First-principles data

According to DFT (r2SCAN), a Ga atom (with a share of the trapped electrons; neighbours O at 1.82, 1.88 and 1.97 Å; nearest metal Ga at 2.44 Å; 1.87 Å from the defect) at an O vacancy (charge 0; the missing O was bonded to 2 Ga and 1 Zn; nearest metals Ga at 1.6 Å, Ga at 1.9 Å, Zn at 2.6 Å, Ga at 3.0 Å and Ga at 3.1 Å) in a-InGaZnO (In:Ga:Zn = 1:2:1) (remark: not checked against measurements; a learned potential made the glass; with the core hole its sign may differ) has an initial-state Ga 1s binding-energy shift (relative to its element's mean in the defect-free film) of 0.19 eV and an initial-state Ga 1s binding-energy shift (relative to the same atom without the defect) of 0.19 eV.
At the DFT (r2SCAN) level, S bound to the Ta vacancy in TaC (space group Fm-3m, No. 225) (S environment: 5 Ta + 6 C, off-lattice host C) (remark: not checked against measurements; the small cell strains the interstitial, raising its energy) shows a binding energy of interstitial S to the vacancy (positive if they attract, without zero-point energy) of 4.12 eV and a binding energy of interstitial S to the vacancy (positive if they attract, with zero-point energy) of 4.12 eV.